| Compound | Space group | Case | Theory | Remark | Result | observed |
|---|---|---|---|---|---|---|
| monoclinic tantalum niobium molybdenum silicide TaNbMoSi6 | P2, #3 | - | PET-MAD-S 1.6 (machine-learned potential) | - | lowest ω_opt(Γ) (< 0 if imaginary) 154.8 cm⁻¹ | - |
| hexagonal Mg6PdIn2 intermetallic | P-62m, #189 | - | MACE-MPA-0 (machine-learned potential) | - | lowest ω_opt(Γ) (< 0 if imaginary) 47.49 cm⁻¹ | - |
| orthorhombic PbSi3CGe3 | Pmm2, #25 | - | HSEsol | doubtful | theoretical energy gap 0.51 eV | - |
| rhombohedral calcium lanthanum niobium oxide Ca2LaNbO6 | R3, #146 | - | optB88-vdW | - | volume 14.6 A^3/atom | - |
| TaPtCoAl | P4mm | - | GGA-PBEsol | - | N(E) within ~0.2 eV of EF 0.559 states/eV per atom; mean magnitude of the group velocity on the Fermi surface 3.531 10⁵ m/s; G_VRH 110.4 GPa; aggregate Young's modulus Y (VRH) 285.7 GPa; C11 371.2 GPa; C12 147.9 GPa | - |
| trigonal barium antimonide Ba3Sb2 | P-3m1, #164 | - | rev-vdW-DF2 | - | E_f -1.05 eV per atom | Ba3Sb2 (phase not stated): formation enthalpy = -733 kJ/mol |
| tetragonal SrCdIn2Sn intermetallic | I4mm, #107 | - | HSE | doubtful: it includes the strain energy of another functional's geometry | E_f -0.33 eV per atom | - |
| tetragonal In2B2AsSb3 | P-4m2, #115 | - | HSE | - | lowest ω_opt(Γ) (< 0 if imaginary) 33.51 cm⁻¹ | - |
| cubic TiCu2Zn intermetallic | F-43m, #216 | - | GGA-PBEsol | - | incompressibility 147 GPa | - |
| Sr2AlO4 | I4/mmm | - | HSE | - | incompressibility 119 GPa | - |
| cubic cadmium lead sulfide CdPb3S4 | Pm-3m, #221 | - | DFT-LDA | - | polycrystalline shear wave velocity 2.150 km s⁻¹; Debye temperature from elastic constants 249.6 K | - |
| rhombohedral Au2PdSn intermetallic | R3m, #160 | - | r²SCAN | - | theoretical energy gap 0.00 eV | - |
| triclinic NaSr2InI2Br4 | P1, #1 | under 2 GPa | GGA-PBEsol | without LO-TO splitting | top zone-centre optical mode 185 cm⁻¹ | - |
| rhombohedral rubidium lithium yttrium chloride RbLi2YCl6 | R-3, #148 | - | GGA-PBEsol | - | lowest ω_opt(Γ) (< 0 if imaginary) 47.64 cm⁻¹; ⟨ε∞⟩ 2.575; direction-averaged n(0) 1.605; optical birefringence (extraordinary minus ordinary) -0.103 | - |
| orthorhombic TiRu2RhAl2 intermetallic | Cmmm, #65 | - | PET-OMat-S (machine-learned potential) | without LO-TO splitting | top zone-centre optical mode 335 cm⁻¹ | - |
| HfZr4 | Immm | -1% biaxial strain in the (010) plane | HSE | - | N(E) within ~0.2 eV of EF 0.596 states/eV per atom; strain energy 3.217 meV/atom; ⟨σ∥⟩ (tension positive) -2.226 GPa | - |